{"formula": "V6FeCo", "sg": "#123", "xc": "r2SCAN", "spectral reflectance R(λ) at 450 nm [%]": 63, "spectral reflectance R(λ) at 550 nm [%]": 64, "spectral reflectance R(λ) at 633 nm [%]": 68, "spectral reflectance R(λ) at 650 nm [%]": 67}
{"formula": "FeNi3", "sg": "#44", "xc": "r2SCAN", "spectral reflectance R(λ) at 450 nm [%]": 61, "spectral reflectance R(λ) at 550 nm [%]": 65, "spectral reflectance R(λ) at 633 nm [%]": 66, "spectral reflectance R(λ) at 650 nm [%]": 66}
{"formula": "Sc2Ir", "sg": "#62", "xc": "r2SCAN", "spectral reflectance R(λ) at 450 nm [%]": 45, "spectral reflectance R(λ) at 550 nm [%]": 44, "spectral reflectance R(λ) at 633 nm [%]": 49, "spectral reflectance R(λ) at 650 nm [%]": 50}
{"formula": "BaSr2SnN", "sg": "#123", "xc": "r2SCAN+rVV10", "spectral reflectance R(λ) at 450 nm [%]": 32, "spectral reflectance R(λ) at 550 nm [%]": 28, "spectral reflectance R(λ) at 633 nm [%]": 24, "spectral reflectance R(λ) at 650 nm [%]": 23}
{"formula": "ZrRhPdAl", "sg": "F-43m", "xc": "r2SCAN", "spectral reflectance R(λ) at 450 nm [%]": 42, "spectral reflectance R(λ) at 550 nm [%]": 39, "spectral reflectance R(λ) at 633 nm [%]": 38, "spectral reflectance R(λ) at 650 nm [%]": 39}
{"formula": "BaCd2F7", "sg": "#139", "xc": "r2SCAN", "spectral reflectance R(λ) at 450 nm [%]": 2, "spectral reflectance R(λ) at 550 nm [%]": 2, "spectral reflectance R(λ) at 633 nm [%]": 1, "spectral reflectance R(λ) at 650 nm [%]": 1}
{"formula": "LaRh2PdB", "sg": "#123", "xc": "r2SCAN", "spectral reflectance R(λ) at 450 nm [%]": 51, "spectral reflectance R(λ) at 550 nm [%]": 57, "spectral reflectance R(λ) at 633 nm [%]": 54, "spectral reflectance R(λ) at 650 nm [%]": 53}
{"formula": "Y3Mg3RhIr2", "sg": "#189", "xc": "r2SCAN", "spectral reflectance R(λ) at 450 nm [%]": 57, "spectral reflectance R(λ) at 550 nm [%]": 54, "spectral reflectance R(λ) at 633 nm [%]": 58, "spectral reflectance R(λ) at 650 nm [%]": 59}
{"formula": "Sr3Mg2In7", "sg": "#166", "xc": "r2SCAN", "spectral reflectance R(λ) at 450 nm [%]": 68, "spectral reflectance R(λ) at 550 nm [%]": 64, "spectral reflectance R(λ) at 633 nm [%]": 65, "spectral reflectance R(λ) at 650 nm [%]": 66}
{"formula": "Ba2PdAuAl6", "sg": "#166", "xc": "r2SCAN", "spectral reflectance R(λ) at 450 nm [%]": 55, "spectral reflectance R(λ) at 550 nm [%]": 55, "spectral reflectance R(λ) at 633 nm [%]": 56, "spectral reflectance R(λ) at 650 nm [%]": 55}
{"formula": "Hf4MoIr3", "sg": "I4/mmm", "xc": "r2SCAN", "spectral reflectance R(λ) at 450 nm [%]": 53, "spectral reflectance R(λ) at 550 nm [%]": 52, "spectral reflectance R(λ) at 633 nm [%]": 51, "spectral reflectance R(λ) at 650 nm [%]": 51}
{"formula": "HfPdGa", "sg": "P-62m", "xc": "r2SCAN", "spectral reflectance R(λ) at 450 nm [%]": 50, "spectral reflectance R(λ) at 550 nm [%]": 54, "spectral reflectance R(λ) at 633 nm [%]": 53, "spectral reflectance R(λ) at 650 nm [%]": 53}
{"formula": "LaNiCuAl5", "sg": "#44", "xc": "r2SCAN", "spectral reflectance R(λ) at 450 nm [%]": 59, "spectral reflectance R(λ) at 550 nm [%]": 62, "spectral reflectance R(λ) at 633 nm [%]": 60, "spectral reflectance R(λ) at 650 nm [%]": 60}
{"formula": "Ca2Pd5Zn12", "sg": "#166", "xc": "r2SCAN", "spectral reflectance R(λ) at 450 nm [%]": 62, "spectral reflectance R(λ) at 550 nm [%]": 73, "spectral reflectance R(λ) at 633 nm [%]": 75, "spectral reflectance R(λ) at 650 nm [%]": 75}
{"formula": "Sc5Zr3N8", "sg": "#166", "xc": "r2SCAN", "spectral reflectance R(λ) at 450 nm [%]": 17, "spectral reflectance R(λ) at 550 nm [%]": 1, "spectral reflectance R(λ) at 633 nm [%]": 67, "spectral reflectance R(λ) at 650 nm [%]": 74}
{"formula": "Ca3Ag4Si4", "sg": "Immm", "xc": "r2SCAN", "spectral reflectance R(λ) at 450 nm [%]": 38, "spectral reflectance R(λ) at 550 nm [%]": 41, "spectral reflectance R(λ) at 633 nm [%]": 44, "spectral reflectance R(λ) at 650 nm [%]": 45}
{"formula": "Zr5HgIn4", "sg": "#123", "xc": "r2SCAN", "spectral reflectance R(λ) at 450 nm [%]": 46, "spectral reflectance R(λ) at 550 nm [%]": 45, "spectral reflectance R(λ) at 633 nm [%]": 47, "spectral reflectance R(λ) at 650 nm [%]": 47}
{"formula": "Ba2Pt4CuSb3", "sg": "#115", "xc": "r2SCAN", "spectral reflectance R(λ) at 450 nm [%]": 44, "spectral reflectance R(λ) at 550 nm [%]": 50, "spectral reflectance R(λ) at 633 nm [%]": 48, "spectral reflectance R(λ) at 650 nm [%]": 48}
{"formula": "TiPt8Cu2", "sg": "#12", "xc": "r2SCAN", "spectral reflectance R(λ) at 450 nm [%]": 64, "spectral reflectance R(λ) at 550 nm [%]": 70, "spectral reflectance R(λ) at 633 nm [%]": 69, "spectral reflectance R(λ) at 650 nm [%]": 69}
{"formula": "MgPd6Sb2", "sg": "#189", "xc": "r2SCAN", "spectral reflectance R(λ) at 450 nm [%]": 49, "spectral reflectance R(λ) at 550 nm [%]": 56, "spectral reflectance R(λ) at 633 nm [%]": 64, "spectral reflectance R(λ) at 650 nm [%]": 65}
{"formula": "Hf3InP", "sg": "Cmcm", "xc": "r2SCAN", "spectral reflectance R(λ) at 450 nm [%]": 45, "spectral reflectance R(λ) at 550 nm [%]": 47, "spectral reflectance R(λ) at 633 nm [%]": 49, "spectral reflectance R(λ) at 650 nm [%]": 49}
{"formula": "YbZn2", "sg": "Imma", "xc": "r2SCAN", "spectral reflectance R(λ) at 450 nm [%]": 62, "spectral reflectance R(λ) at 550 nm [%]": 69, "spectral reflectance R(λ) at 633 nm [%]": 67, "spectral reflectance R(λ) at 650 nm [%]": 67}
{"formula": "SmPd2Ga", "sg": "Pnma", "xc": "r2SCAN", "spectral reflectance R(λ) at 450 nm [%]": 51, "spectral reflectance R(λ) at 550 nm [%]": 51, "spectral reflectance R(λ) at 633 nm [%]": 54, "spectral reflectance R(λ) at 650 nm [%]": 54}
{"formula": "Sr3Ir2Sb3", "sg": "Cmcm", "xc": "r2SCAN+rVV10", "spectral reflectance R(λ) at 450 nm [%]": 36, "spectral reflectance R(λ) at 550 nm [%]": 39, "spectral reflectance R(λ) at 633 nm [%]": 39, "spectral reflectance R(λ) at 650 nm [%]": 40}
{"formula": "Ni2ZnAl2", "sg": "#127", "xc": "r2SCAN", "spectral reflectance R(λ) at 450 nm [%]": 56, "spectral reflectance R(λ) at 550 nm [%]": 58, "spectral reflectance R(λ) at 633 nm [%]": 62, "spectral reflectance R(λ) at 650 nm [%]": 63}
{"formula": "Y4RhIn12", "sg": "Im-3m", "xc": "r2SCAN", "spectral reflectance R(λ) at 450 nm [%]": 63, "spectral reflectance R(λ) at 550 nm [%]": 61, "spectral reflectance R(λ) at 633 nm [%]": 61, "spectral reflectance R(λ) at 650 nm [%]": 60}
{"formula": "NaSrPd4", "sg": "#216", "xc": "r2SCAN", "spectral reflectance R(λ) at 450 nm [%]": 55, "spectral reflectance R(λ) at 550 nm [%]": 57, "spectral reflectance R(λ) at 633 nm [%]": 61, "spectral reflectance R(λ) at 650 nm [%]": 62}
{"formula": "SrMg2CrH8", "sg": "#164", "xc": "r2SCAN", "spectral reflectance R(λ) at 450 nm [%]": 15, "spectral reflectance R(λ) at 550 nm [%]": 14, "spectral reflectance R(λ) at 633 nm [%]": 10, "spectral reflectance R(λ) at 650 nm [%]": 10}
{"formula": "Y2MgPd3Al4", "sg": "#115", "xc": "r2SCAN", "spectral reflectance R(λ) at 450 nm [%]": 40, "spectral reflectance R(λ) at 550 nm [%]": 57, "spectral reflectance R(λ) at 633 nm [%]": 69, "spectral reflectance R(λ) at 650 nm [%]": 70}
{"formula": "Pt6Cu5Si", "sg": "#65", "xc": "r2SCAN", "spectral reflectance R(λ) at 450 nm [%]": 57, "spectral reflectance R(λ) at 550 nm [%]": 56, "spectral reflectance R(λ) at 633 nm [%]": 59, "spectral reflectance R(λ) at 650 nm [%]": 60}
{"formula": "V2CrFe", "sg": "#225", "xc": "r2SCAN", "spectral reflectance R(λ) at 450 nm [%]": 53, "spectral reflectance R(λ) at 550 nm [%]": 55, "spectral reflectance R(λ) at 633 nm [%]": 55, "spectral reflectance R(λ) at 650 nm [%]": 56}
{"formula": "BaPd3Ga2", "sg": "#191", "xc": "r2SCAN", "spectral reflectance R(λ) at 450 nm [%]": 44, "spectral reflectance R(λ) at 550 nm [%]": 60, "spectral reflectance R(λ) at 633 nm [%]": 64, "spectral reflectance R(λ) at 650 nm [%]": 64}